When a single interstitial Be atom in a-MoN (largest-void insertion with ionic relaxation, mean of the per-site values) is calculated with RPBE on r²SCAN geometries (remark: not checked against measurements; a learned potential made the glass; an estimate, as the glass settled further at some sites), the E_sol (ref. bulk Be) is -0.45 eV.
When an O atom (bonded to 2 Ga and 1 Zn; to 3 Ga and 1 Zn without the defect; 2.38 Å from the defect) at an O vacancy (charge +2; the missing O was bonded to 3 Ga; nearest metals Ga at 2.2 Å, Ga at 2.4 Å, Ga at 2.5 Å, Ga at 2.5 Å and Ga at 2.8 Å) in non-crystalline Ga-Zn oxide of metal composition Ga:Zn = 5:1 is calculated with r2SCAN meta-GGA (remark: such values missed their lab check; a learned potential made the glass; includes a lasting rearrangement of the glass; the sign means little, as η is near 1), the ¹⁷O NMR quadrupolar coupling parameter C_Q is -4.86 MHz and the asymmetry parameter of the nuclear quadrupole interaction is 0.97.